DFT results

## InV6Ge (Pm-3)
r2SCAN meta-GGA results
electrons per atom (filled shells, Ge 4s): 1.4
band centre from the Fermi level (filled shells, Ge 4s): -9.47 eV
electrons per atom (filled shells, Ge 4p): 3.3
band centre from the Fermi level (filled shells, Ge 4p): -3.51 eV

## Pd2La2GeSb (P-6m2)
r2SCAN meta-GGA results
electrons per atom (filled shells, Sb 5p): 3.7
band centre from the Fermi level (filled shells, Sb 5p): -2.61 eV

## ZnCaTeO5 (C2/c)
r2SCAN meta-GGA results
electrons per atom (filled shells, Zn 3d): 9.9
band centre from the valence band top (filled shells, Zn 3d): -3.94 eV
electrons per atom (filled shells, Te 5s): 0.7
band centre from the valence band top (filled shells, Te 5s): -9.61 eV
electrons per atom (filled shells, Te 5p): 1.2
band centre from the valence band top (filled shells, Te 5p): -5.48 eV

## Sr2Sn3Ge (Imm2)
r2SCAN meta-GGA results
electrons per atom (filled shells, Ge 4p): 3.1
band centre from the Fermi level (filled shells, Ge 4p): -2.65 eV

## Mn2Pd4Cu3 (C2/m)
r2SCAN meta-GGA results
electrons per atom (filled shells, Mn 3d): 5.5
band centre from the Fermi level (filled shells, Mn 3d): -3.16 eV
electrons per atom (filled shells, Pd 4d): 9.4
band centre from the Fermi level (filled shells, Pd 4d): -3.07 eV
electrons per atom (filled shells, Cu 3d): 9.8
band centre from the Fermi level (filled shells, Cu 3d): -2.56 eV

## In3Zn8Ca3 (Immm)
r2SCAN meta-GGA results
electrons per atom (filled shells, Zn 3d): 10
band centre from the Fermi level (filled shells, Zn 3d): -7.52 eV
electrons per atom (filled shells, In 5s): 1.4
band centre from the Fermi level (filled shells, In 5s): -5.67 eV
electrons per atom (filled shells, In 5p): 3.0
band centre from the Fermi level (filled shells, In 5p): -2.88 eV

## La4Co2Ni5 (P2/m)
r2SCAN meta-GGA results
electrons per atom (filled shells, Ni 3d): 8.9
band centre from the Fermi level (filled shells, Ni 3d): -1.83 eV

## Li2CdUS4 (P2/m)
r2SCAN meta-GGA results
electrons per atom (filled shells, Cd 4d): 10
band centre from the valence band top (filled shells, Cd 4d): -8.96 eV
electrons per atom (filled shells, U 6d): 2.4
electrons per atom (filled shells, U 5f): 2.9
band centre from the valence band top (filled shells, U 5f): -1.16 eV
electrons per atom (filled shells, S 3p): 4.8

## C14H12ClCuN2O4 (C2/c)
r2SCAN+rVV10 results
electrons per atom (filled shells, N 2p): 3.2
band centre from the valence band top (filled shells, N 2p): -5.78 eV
electrons per atom (filled shells, H 1s): 0.6
band centre from the valence band top (filled shells, H 1s): -6.84 eV
electrons per atom (filled shells, Cu 3d): 9.7
band centre from the valence band top (filled shells, Cu 3d): -0.91 eV

## CaCuN (C2/c)
r2SCAN meta-GGA results
electrons per atom (filled shells, Cu 3d): 9.6
band centre from the valence band top (filled shells, Cu 3d): -2.91 eV
electrons per atom (filled shells, N 2p): 4.7
band centre from the valence band top (filled shells, N 2p): -2.85 eV

## Ti2Mg2BaO7 (Imm2)
r2SCAN meta-GGA results
electrons per atom (filled shells, Ba 5p): 5.9
band centre from the valence band top (filled shells, Ba 5p): -10.34 eV
electrons per atom (filled shells, Ti 3d): 2.0
band centre from the valence band top (filled shells, Ti 3d): -3.18 eV
electrons per atom (filled shells, O 2p): 5.1
band centre from the valence band top (filled shells, O 2p): -2.38 eV

## K2SiSeS2 (C2/m)
r2SCAN+rVV10 results
electrons per atom (filled shells, K 3p): 6.0
band centre from the valence band top (filled shells, K 3p): -12.94 eV
electrons per atom (filled shells, Si 3p): 2.2
electrons per atom (filled shells, Se 4p): 4.9
band centre from the valence band top (filled shells, Se 4p): -1.15 eV
electrons per atom (filled shells, S 3p): 4.8

## Al2Te3 (Cc)
r2SCAN+rVV10 results
electrons per atom (filled shells, Al 3p): 1.8
electrons per atom (filled shells, Te 5s): 1.7
band centre from the valence band top (filled shells, Te 5s): -11.22 eV
electrons per atom (filled shells, Te 5p): 4.4
band centre from the valence band top (filled shells, Te 5p): -2.69 eV

## V4HgO10 (C2/m)
r2SCAN+U results
electrons per atom (filled shells, Hg 5d): 9.9
band centre from the Fermi level (filled shells, Hg 5d): -6.52 eV
electrons per atom (filled shells, V 3d): 2.9
band centre from the Fermi level (filled shells, V 3d): -5.08 eV
electrons per atom (filled shells, O 2p): 4.8
band centre from the Fermi level (filled shells, O 2p): -4.49 eV

## Sn6PdSr (Amm2)
r2SCAN meta-GGA results
electrons per atom (filled shells, Pd 4d): 9.3
band centre from the Fermi level (filled shells, Pd 4d): -3.42 eV
electrons per atom (filled shells, Sn 5s): 1.6
band centre from the Fermi level (filled shells, Sn 5s): -6.83 eV
electrons per atom (filled shells, Sn 5p): 2.6
band centre from the Fermi level (filled shells, Sn 5p): -2.95 eV

## La2CaTe4 (Cmcm)
r2SCAN+rVV10 results
electrons per atom (filled shells, La 5d): 1.8
electrons per atom (filled shells, La 4f): 0.2
band centre from the valence band top (filled shells, La 4f): -1.06 eV
electrons per atom (filled shells, Te 5s): 1.8
band centre from the valence band top (filled shells, Te 5s): -10.02 eV
electrons per atom (filled shells, Te 5p): 4.8

## SnBa2O2Se2 (I4/mmm)
r2SCAN meta-GGA results
electrons per atom (filled shells, Ba 5p): 5.9
band centre from the valence band top (filled shells, Ba 5p): -11.52 eV
electrons per atom (filled shells, Sn 5s): 1.0
band centre from the valence band top (filled shells, Sn 5s): -6.86 eV
electrons per atom (filled shells, Sn 5p): 1.2
band centre from the valence band top (filled shells, Sn 5p): -3.77 eV

## Ga2PtLa5 (Pbam)
r2SCAN meta-GGA results
electrons per atom (filled shells, La 5d): 2.1
band centre from the Fermi level (filled shells, La 5d): -1.56 eV
electrons per atom (filled shells, La 4f): 0.1
band centre from the Fermi level (filled shells, La 4f): -1.35 eV
electrons per atom (filled shells, Pt 5d): 8.8
band centre from the Fermi level (filled shells, Pt 5d): -3.89 eV

## InY4 (C2/m)
r2SCAN meta-GGA results
electrons per atom (filled shells, Y 4d): 2.0
band centre from the Fermi level (filled shells, Y 4d): -1.04 eV
electrons per atom (filled shells, In 5s): 1.2
band centre from the Fermi level (filled shells, In 5s): -5.60 eV
electrons per atom (filled shells, In 5p): 2.6
band centre from the Fermi level (filled shells, In 5p): -1.63 eV

## ordered LaRh2Sn0.5Ge1.5 (P-4m2)
r2SCAN meta-GGA results
electrons per atom (filled shells, La 5d): 2.0
band centre from the Fermi level (filled shells, La 5d): -2.63 eV
electrons per atom (filled shells, La 4f): 0.2
band centre from the Fermi level (filled shells, La 4f): -1.84 eV
electrons per atom (filled shells, Rh 4d): 8.4
band centre from the Fermi level (filled shells, Rh 4d): -2.70 eV

## TaLaN3 (C2/m)
r2SCAN meta-GGA results
electrons per atom (filled shells, La 5d): 1.4
band centre from the valence band top (filled shells, La 5d): -2.92 eV
electrons per atom (filled shells, La 4f): 0.2
band centre from the valence band top (filled shells, La 4f): -1.83 eV
electrons per atom (filled shells, Ta 5d): 2.8
band centre from the valence band top (filled shells, Ta 5d): -3.79 eV

## Ga3FeLa4O12 (P-1)
r2SCAN+U results
electrons per atom (filled shells, La 5d): 1.1
band centre from the valence band top (filled shells, La 5d): -2.81 eV
electrons per atom (filled shells, La 4f): 0.2
band centre from the valence band top (filled shells, La 4f): -2.01 eV
electrons per atom (filled shells, Fe 3d): 5.6
band centre from the valence band top (filled shells, Fe 3d): -5.58 eV

## Pt4Y3Si2 (C2/m)
r2SCAN meta-GGA results
electrons per atom (filled shells, Y 4d): 2.0
band centre from the Fermi level (filled shells, Y 4d): -2.98 eV
electrons per atom (filled shells, Pt 5d): 9.0
band centre from the Fermi level (filled shells, Pt 5d): -3.74 eV
electrons per atom (filled shells, Si 3p): 2.9
band centre from the Fermi level (filled shells, Si 3p): -3.74 eV

## ordered ScZr0.5Ti0.5N2 (P2/m)
r2SCAN meta-GGA results
electrons per atom (filled shells, N 2p): 4.2
band centre from the Fermi level (filled shells, N 2p): -4.66 eV

## MoSnInO6 (P4_2nm)
r2SCAN+U results
electrons per atom (filled shells, In 5s): 0.5
band centre from the valence band top (filled shells, In 5s): -5.46 eV
electrons per atom (filled shells, In 5p): 0.7
band centre from the valence band top (filled shells, In 5p): -3.97 eV
electrons per atom (filled shells, Sn 5s): 0.6
band centre from the valence band top (filled shells, Sn 5s): -6.91 eV

## YBiB2O6 (R-3)
r2SCAN meta-GGA results
electrons per atom (filled shells, Y 4d): 1.1
band centre from the valence band top (filled shells, Y 4d): -3.66 eV
electrons per atom (filled shells, Bi 6s): 1.9
band centre from the valence band top (filled shells, Bi 6s): -8.16 eV
electrons per atom (filled shells, Bi 6p): 1.2
band centre from the valence band top (filled shells, Bi 6p): -4.27 eV

## AgLi4I5 (P3m1)
r2SCAN+rVV10 results
electrons per atom (filled shells, Ag 4d): 9.9
band centre from the valence band top (filled shells, Ag 4d): -2.85 eV
electrons per atom (filled shells, I 5p): 5.6
band centre from the valence band top (filled shells, I 5p): -2.17 eV

## OsSbS (P2_1/c)
r2SCAN meta-GGA results
electrons per atom (filled shells, Os 5d): 7.1
band centre from the valence band top (filled shells, Os 5d): -2.56 eV
electrons per atom (filled shells, Sb 5s): 1.6
band centre from the valence band top (filled shells, Sb 5s): -9.32 eV
electrons per atom (filled shells, Sb 5p): 3.1
band centre from the valence band top (filled shells, Sb 5p): -3.37 eV

## RhAuCl4 (C2/c)
r2SCAN+rVV10 results
electrons per atom (filled shells, Au 5d): 9.6
band centre from the valence band top (filled shells, Au 5d): -1.72 eV
electrons per atom (filled shells, Rh 4d): 7.6
band centre from the valence band top (filled shells, Rh 4d): -2.14 eV
electrons per atom (filled shells, Cl 3p): 5.3
band centre from the valence band top (filled shells, Cl 3p): -3.15 eV

## AlPt2YSi (P4/nmm)
r2SCAN meta-GGA results
electrons per atom (filled shells, Y 4d): 2.0
band centre from the Fermi level (filled shells, Y 4d): -2.77 eV
electrons per atom (filled shells, Pt 5d): 9.0
band centre from the Fermi level (filled shells, Pt 5d): -4.24 eV
electrons per atom (filled shells, Al 3p): 2.3
band centre from the Fermi level (filled shells, Al 3p): -3.47 eV

## Y2NiIr (P21/m)
r2SCAN meta-GGA results
electrons per atom (filled shells, Y 4d): 2.0
band centre from the Fermi level (filled shells, Y 4d): -2.34 eV
electrons per atom (filled shells, Ni 3d): 8.9
band centre from the Fermi level (filled shells, Ni 3d): -1.66 eV
electrons per atom (filled shells, Ir 5d): 8.2
band centre from the Fermi level (filled shells, Ir 5d): -2.72 eV

## PbPtRb (C2/m)
r2SCAN meta-GGA results
electrons per atom (filled shells, Rb 4p): 6.0
band centre from the Fermi level (filled shells, Rb 4p): -12.22 eV
electrons per atom (filled shells, Pt 5d): 9.1
band centre from the Fermi level (filled shells, Pt 5d): -2.63 eV
electrons per atom (filled shells, Pb 6s): 1.7
band centre from the Fermi level (filled shells, Pb 6s): -8.58 eV